At the HSE06 + transition-state theory with r2SCAN prefactors level, interstitial H in amorphous In-Ga oxide (In:Ga = 1:5) (180-atom sample no. 1) (remark: a learned potential made the glass; the activation energy is too high, to judge by measurements) shows an activation energy of the defect diffusion coefficient, charge +1, 100–400 °C of 1.42 eV and a log10 of the Arrhenius prefactor of the diffusivity in cm²/s for charge +1 between 100 and 400 °C of -1.3.
According to HISS + transition-state theory with r2SCAN prefactors, an O vacancy in amorphous InGaZnO4 of low density (5.53 g/cm³) (168-atom sample no. 5) (remark: a learned potential made the glass; not checked against measurements; corrected for the glass's own relaxation) has an activation energy of the defect diffusion coefficient, charge +2, 100–400 °C of 1.81 eV and a log10 of the Arrhenius prefactor of the diffusivity in cm²/s for charge +2 between 100 and 400 °C of -0.5.
According to r2SCAN + transition-state theory, a-In-Ga-Zn-O (In:Ga:Zn = 4:2:3) containing an H_i defect (realization no. 4 of the 168-atom cell) (remark: a learned potential made the glass; the activation energy is too high, to judge by measurements) has an activation energy of the defect diffusion coefficient, charge +1, 100–400 °C of 1.55 eV and a log10 of the Arrhenius prefactor of the diffusivity in cm²/s for charge +1 between 100 and 400 °C of -0.5.
According to HSE06 (relaxed in HSE06) + transition-state theory with r2SCAN prefactors, interstitial hydrogen in amorphous indium zinc oxide (In:Zn = 1:2) (realization no. 6 of the 156-atom cell) (remark: a learned potential made the glass; the activation energy is too high, to judge by measurements) has an activation energy of the defect diffusion coefficient, charge +1, 100–400 °C of 1.25 eV and a log10 of the Arrhenius prefactor of the diffusivity in cm²/s for charge +1 between 100 and 400 °C of -0.5.
According to DD-PBE0 + transition-state theory with r2SCAN prefactors, oxygen vacancy (V_O) in amorphous indium gallium zinc oxide with In:Ga:Zn = 2:3:1 (realization no. 6 of the 174-atom cell) (remark: a learned potential made the glass; not checked against measurements; a lower path may be missing) has an activation energy of the defect diffusion coefficient, charge +2, 100–400 °C of 1.68 eV and a log10 of the Arrhenius prefactor of the diffusivity in cm²/s for charge +2 between 100 and 400 °C of -1.5.
According to HSE06 (relaxed in HSE06) + transition-state theory with r2SCAN prefactors, V_O in a-In-Zn-O (In:Zn = 1:3) (realization no. 1 of the 153-atom cell) (remark: a learned potential made the glass; not checked against measurements) has an activation energy of the defect diffusion coefficient, charge +2, 100–400 °C of 0.85 eV and a log10 of the Arrhenius prefactor of the diffusivity in cm²/s for charge +2 between 100 and 400 °C of -1.8.
At the DD-PBE0 + transition-state theory with r2SCAN prefactors level, an O vacancy in amorphous In-Ga-Zn oxide (In:Ga:Zn = 5:1:6) (162-atom sample no. 5) (remark: a learned potential made the glass; not checked against measurements) shows an activation energy of the defect diffusion coefficient, charge +2, 100–400 °C of 1.06 eV and a log10 of the Arrhenius prefactor of the diffusivity in cm²/s for charge +2 between 100 and 400 °C of -1.2.
According to HSE06 (relaxed in HSE06) + transition-state theory with r2SCAN prefactors, interstitial H in amorphous In2O3 (180-atom sample no. 1) (remark: a learned potential made the glass; the activation energy is too high, to judge by measurements) has an activation energy of the defect diffusion coefficient, charge +1, 100–400 °C of 1.06 eV and a log10 of the Arrhenius prefactor of the diffusivity in cm²/s for charge +1 between 100 and 400 °C of -2.2.
According to HSE06 (relaxed in HSE06) + transition-state theory with r2SCAN prefactors, interstitial hydrogen in amorphous indium zinc oxide (In:Zn = 2:1) (sample mean) (remark: a learned potential made the glass; the activation energy is too high, to judge by measurements) has an activation energy of the defect diffusion coefficient, charge +1, 100–400 °C of 1.30 eV.
At the r2SCAN + transition-state theory level, V_O in a-Ga-Zn-O (Ga:Zn = 1:5) (realization no. 6 of the 150-atom cell) (remark: a learned potential made the glass; not checked against measurements; corrected for the glass's own relaxation) shows an activation energy of the defect diffusion coefficient, charge +2, 100–400 °C of 1.22 eV and a log10 of the Arrhenius prefactor of the diffusivity in cm²/s for charge +2 between 100 and 400 °C of -1.7.
According to HSE06 + transition-state theory with r2SCAN prefactors, oxygen vacancy (V_O) in amorphous indium gallium zinc oxide with In:Ga:Zn = 1:2:1 (realization no. 3 of the 171-atom cell) (remark: a learned potential made the glass; not checked against measurements; the highest saddle's energy is only estimated; corrected for the glass's own relaxation) has an activation energy of the defect diffusion coefficient, charge +2, 100–400 °C of 1.54 eV and a log10 of the Arrhenius prefactor of the diffusivity in cm²/s for charge +2 between 100 and 400 °C of -1.9.
At the r2SCAN + transition-state theory level, oxygen vacancy (V_O) in amorphous indium gallium zinc oxide with In:Ga:Zn = 2:1:3 (realization no. 5 of the 162-atom cell) (remark: a learned potential made the glass; not checked against measurements) shows an activation energy of the defect diffusion coefficient, charge +2, 100–400 °C of 1.44 eV and a log10 of the Arrhenius prefactor of the diffusivity in cm²/s for charge +2 between 100 and 400 °C of -1.6.
At the HSE06 (relaxed in HSE06) + transition-state theory with r2SCAN prefactors level, interstitial hydrogen in amorphous indium gallium oxide (In:Ga = 1:1) (realization no. 1 of the 180-atom cell) (remark: a learned potential made the glass; the activation energy is too high, to judge by measurements; the highest saddle's energy is only estimated) shows an activation energy of the defect diffusion coefficient, charge +1, 100–400 °C of 1.43 eV and a log10 of the Arrhenius prefactor of the diffusivity in cm²/s for charge +1 between 100 and 400 °C of -1.3.
According to HSE06 (relaxed in HSE06) + transition-state theory with r2SCAN prefactors, interstitial hydrogen in amorphous gallium zinc oxide (Ga:Zn = 1:2) (realization no. 4 of the 156-atom cell) (remark: a learned potential made the glass; the activation energy is too high, to judge by measurements) has an activation energy of the defect diffusion coefficient, charge +1, 100–400 °C of 1.31 eV and a log10 of the Arrhenius prefactor of the diffusivity in cm²/s for charge +1 between 100 and 400 °C of -1.3.
According to r2SCAN + transition-state theory, a-In-Ga-Zn-O (In:Ga:Zn = 1:1:4) containing an H_i defect (realization no. 5 of the 156-atom cell) (remark: a learned potential made the glass; the activation energy is too high, to judge by measurements) has an activation energy of the defect diffusion coefficient, charge +1, 100–400 °C of 1.26 eV and a log10 of the Arrhenius prefactor of the diffusivity in cm²/s for charge +1 between 100 and 400 °C of -0.8.
According to HISS + transition-state theory with r2SCAN prefactors, interstitial hydrogen in amorphous indium gallium oxide (In:Ga = 1:2) (realization no. 1 of the 180-atom cell) (remark: a learned potential made the glass; the activation energy is too high, to judge by measurements) has an activation energy of the defect diffusion coefficient, charge +1, 100–400 °C of 1.54 eV and a log10 of the Arrhenius prefactor of the diffusivity in cm²/s for charge +1 between 100 and 400 °C of -1.2.
At the HSE06 (relaxed in HSE06) + transition-state theory with r2SCAN prefactors level, interstitial H in amorphous In-Zn oxide (In:Zn = 1:5) (150-atom sample no. 1) (remark: a learned potential made the glass; the activation energy is too high, to judge by measurements) shows an activation energy of the defect diffusion coefficient, charge +1, 100–400 °C of 1.26 eV and a log10 of the Arrhenius prefactor of the diffusivity in cm²/s for charge +1 between 100 and 400 °C of -0.9.
At the DD-PBE0 + transition-state theory with r2SCAN prefactors level, a-In-Ga-Zn-O (In:Ga:Zn = 1:1:2) containing an H_i defect (realization no. 1 of the 162-atom cell) (remark: a learned potential made the glass; the activation energy is too high, to judge by measurements) shows an activation energy of the defect diffusion coefficient, charge +1, 100–400 °C of 1.21 eV and a log10 of the Arrhenius prefactor of the diffusivity in cm²/s for charge +1 between 100 and 400 °C of -1.6.
At the HISS + transition-state theory with r2SCAN prefactors level, a-In-Ga-Zn-O (In:Ga:Zn = 3:1:2) containing an H_i defect (realization no. 3 of the 168-atom cell) (remark: a learned potential made the glass; the activation energy is too high, to judge by measurements; corrected for the glass's own relaxation) shows an activation energy of the defect diffusion coefficient, charge +1, 100–400 °C of 1.43 eV and a log10 of the Arrhenius prefactor of the diffusivity in cm²/s for charge +1 between 100 and 400 °C of -1.3.
At the HSE06 (relaxed in HSE06) + transition-state theory with r2SCAN prefactors level, a-In-Ga-Sn-O (In:Ga:Sn = 4:1:1) containing an H_i defect (realization no. 1 of the 155-atom cell) (remark: a learned potential made the glass; the activation energy is too high, to judge by measurements) shows an activation energy of the defect diffusion coefficient, charge +1, 100–400 °C of 1.31 eV and a log10 of the Arrhenius prefactor of the diffusivity in cm²/s for charge +1 between 100 and 400 °C of -1.9.
At the DD-PBE0 + transition-state theory with r2SCAN prefactors level, V_O in a-In-Ga-O (In:Ga = 2:1) (realization no. 1 of the 180-atom cell) (remark: a learned potential made the glass; not checked against measurements) shows an activation energy of the defect diffusion coefficient, charge +2, 100–400 °C of 1.25 eV and a log10 of the Arrhenius prefactor of the diffusivity in cm²/s for charge +2 between 100 and 400 °C of -0.7.
According to r2SCAN + transition-state theory, oxygen vacancy (V_O) in amorphous indium gallium zinc oxide with In:Ga:Zn = 5:1:3 (realization no. 3 of the 168-atom cell) (remark: a learned potential made the glass; not checked against measurements) has an activation energy of the defect diffusion coefficient, charge +2, 100–400 °C of 1.58 eV and a log10 of the Arrhenius prefactor of the diffusivity in cm²/s for charge +2 between 100 and 400 °C of -0.4.
At the HSE06 + transition-state theory with r2SCAN prefactors level, interstitial hydrogen in amorphous gallium zinc oxide (Ga:Zn = 1:1) (realization no. 7 of the 162-atom cell) (remark: a learned potential made the glass; the activation energy is too high, to judge by measurements) shows an activation energy of the defect diffusion coefficient, charge +1, 100–400 °C of 1.30 eV and a log10 of the Arrhenius prefactor of the diffusivity in cm²/s for charge +1 between 100 and 400 °C of -1.3.
At the HSE06 + transition-state theory with r2SCAN prefactors level, oxygen vacancy (V_O) in amorphous indium gallium zinc oxide with In:Ga:Zn = 1:4:1 (realization no. 8 of the 174-atom cell) (remark: a learned potential made the glass; not checked against measurements) shows an activation energy of the defect diffusion coefficient, charge +2, 100–400 °C of 1.29 eV and a log10 of the Arrhenius prefactor of the diffusivity in cm²/s for charge +2 between 100 and 400 °C of -1.2.